First-principles data

[r²SCAN+rVV10 shifted to the HSE06 gap] KLiGeCl4 (space group P21/m, No. 11): threshold energy for direct absorption of 1 per micrometer = 4.21 eV, calculated absorption threshold measured from the band-gap energy = 0.00 eV, threshold energy for direct absorption of 10 per micrometer = 4.30 eV, optical absorption coefficient for vertical transitions at a wavelength of 589 nm = 0.00 per μm, theoretical maximum power conversion efficiency of a 0.5 μm thick solar cell from direct absorption = 0.0 %